First-principles data

Crystal  System  Theory  Remark  A_iso(139La) of the atom with the highest spin population, q = -1 [MHz]
O-vacancy defect near the interface of an amorphous La2O3 film on amorphous SiO2  4-coordinated site (all La) in amorphous La2O3, 1.5 Å away from interface 2  HSE06 hybrid DFT  one site in one model; the defect moves or rebonds away from this site; this method missed its lab check  263.0